Task: estimate the MACE-MPA-0 (machine-learned potential) result for ordered Sc0.5In0.25Al0.25N (Pmmm).
Answer: cell volume per atom 11.2 A^3/atom

Q: What does PBEsol give for Li3AlGa2O6 (C2/m)?
A: The electron effective mass is 0.45 m_0.

Q: What does PBE give for the (001) surface plane of MgTa2O6 (P4_2/mnm) (4.6 Å thin film)?
A: The ionisation energy is 7.51 eV.

Q: What does rev-vdW-DF2 give for a sheet of PbBr2 (Pnma) (thickness of 2 layers)?
A: The ionisation energy is 7.04 eV.

Task: estimate the PET-OMAD-S (machine-learned potential) result for the (010) surface of GeSi3 (Pmc21) (20.1 Å film, hydrogen-capped).
Answer: E_surf with the bulk solid and H2 molecules as reference states 0.201 J/m²

Q: What does PBEsol give for the (010) surface plane of PtNiSi2 (Pmc2_1) (5.9 Å thin film)?
A: The average DOS within approximately ±0.2 eV of the Fermi level is 0.635 states/eV per atom.

Task: estimate the PBEsol result for the (110) surface plane of Co3Ni (P4/mmm) (6.9 Å thin film).
Answer: average DOS within approximately ±0.2 eV of the Fermi level 1.222 states/eV per atom, spin polarisation near the Fermi level -74.99 % and largest on-site spin moment 1.854 μ_B

In experiments on TiB (Pnma), the formation enthalpy is -160.25 kJ/mol, or -0.83044 eV/atom (298 K).
Task: estimate the LDA result for B27-TiB.
Answer: formation energy -0.90 eV/atom

Task: estimate the PBEsol result for B incorporated on the Si sublattice (next to 3 Si and 1 Sn) in Si3Ge2Sn (P3m1) (1 of 12 replaced) (remark: doubtful).
Answer: substitutional energy 0.65 eV

Task: estimate the PBE+D3(BJ) result for substitutional As in S (P3_221) (1 of 27 replaced) (remark: doubtful: it includes the strain energy of another functional's geometry).
Answer: substitutional energy 0.85 eV

Q: What does PBE give for KSn2AsBr2 (P-6m2)?
A: The elastic stiffness coefficient c44 is 15.30 GPa, the Hill-averaged Poisson ratio is 0.304, the longitudinal wave velocity of the polycrystalline aggregate is 3.165 km/s, the transverse wave speed c_T in a polycrystalline solid is 1.678 km/s and the Debye temperature derived from elastic moduli is 175.0 K.

Task: estimate the PBE result for the (110) surface plane of TlIn (Imma) (11.3 Å thin film).
Answer: E_vac − E_F 3.59 eV

Task: estimate the r2SCAN+rVV10 result for Ta substituting for V (next to 4 Cr and 4 V) in V3Cr (Fm-3m) (1 in 24).
Answer: average DOS within approximately ±0.4 eV of the Fermi level 1.335 states/eV per atom

Task: estimate the PBE result for the (010) surface plane of Ga2AsN (Cm) (10.7 Å thin film).
Answer: ionisation energy 5.29 eV

Task: estimate the PBEsol result for Y6Sc6In3Si2N13 (P1) (dopants far apart).
Answer: computed energy separation between the highest filled and lowest empty states 0.000 eV

Q: What does HSE06+D3(BJ) give for ordered Mg0.5Zn0.5Al2O4 (F-43m) (remark: doubtful: it includes the strain energy of another functional's geometry)?
A: The energy relative to the composition-weighted average of ZnAl2O4 and MgAl2O4 in their Fd-3m forms is -1.222 meV atom⁻¹.

Task: estimate the MEAM (force field) result for the (110) surface plane of α′-CoFe (15.8 Å thin film).
Answer: E_surf 2.48 J/m²

Task: estimate the LDA result for a sheet of Ge2SbAlS5 (P3m1) (1 layer) (remark: doubtful).
Answer: conduction band minimum below the vacuum level 4.47 eV

Task: estimate the rev-vdW-DF2 result for neutral Se on the Hg site in ordered Cd0.75Hg0.25Se (R3m) (32-atom host supercell, chemical potentials taken from the elemental phases) (remark: doubtful: it includes the strain energy of another functional's geometry).
Answer: formation energy E_f 1.53 eV

Q: What does LAK give for LaNi2SiGe (Fmm2)?
A: The computed band-gap energy is 0.00 eV.

Q: What does PBEsol give for the (0001) surface of alpha-quartz GeO2 (P3121) (5.6 Å film) (remark: doubtful: it includes the strain energy of another functional's geometry)?
A: The E_surf is 1.80 J/m².

Task: estimate the PBEsol result for ordered Si1.5Ge1.5N4 (C2).
Answer: ε_s 10.7

Q: What does PBE give for the (110) surface plane of ScAg2 (I4/mmm) (7.6 Å thin film)?
A: The E_vac − E_F is 3.98 eV.

Q: What does rSCAN give for a neutral Al monovacancy (site 3 of 3) in Al3BAs4 (R3m) (32-site supercell) (remark: doubtful)?
A: The total spin magnetic moment of the cell is 0.204 μ_B and the largest on-site spin moment is 0.035 μ_B.

Q: What does PET-OMAD-S (machine-learned potential) give for Hf substituting for Y in YScInN3 (P3m1) (1 in 4)?
A: The substitutional energy is -0.42 eV.

Q: What does PET-MAD-S 1.6+D3(BJ) (machine-learned potential) give for a sheet of HfSSe (P3m1) (1-layer-thick film)?
A: The cleavage energy is 0.34 J/m².

Measurements on Ti (hcp, P63/mmc) find a work function of 4.45 eV ((0001) face).
Q: What does PBE give for the (0001) surface plane of Ti (P6/mmm) (3.7 Å thin film)?
A: The E_vac − E_F is 3.27 eV.

Q: What does r2SCAN give for Na8CdSb3 (P-6) (dopants far apart) (remark: doubtful: it includes the strain energy of another functional's geometry)?
A: The pair interaction energy (negative = attractive) is -0.024 eV.

Task: estimate the LDA result for a sheet of Janus SnSSe (thickness of 4 layers) (remark: doubtful).
Answer: ionisation energy 5.81 eV

Task: estimate the r2SCAN result for the (11-20) surface of CsLuS2 (R-3m) (7.9 Å film).
Answer: computed smallest valence-to-conduction band gap at the same k-point 2.880 eV

Task: estimate the revPBE result for the (010) surface plane of AuSe (C2/m) (5.6 Å thin film) (remark: doubtful: it includes the strain energy of another functional's geometry).
Answer: E_surf 0.71 J/m²

Q: What does PBE give for ordered Al0.875In0.125P0.5As0.25Sb0.25 (Cm) (remark: doubtful: it includes the strain energy of another functional's geometry)?
A: The energy relative to the composition-weighted average of In4P2AsSb and Al4P2AsSb in their Pm forms is 5.831 meV atom⁻¹.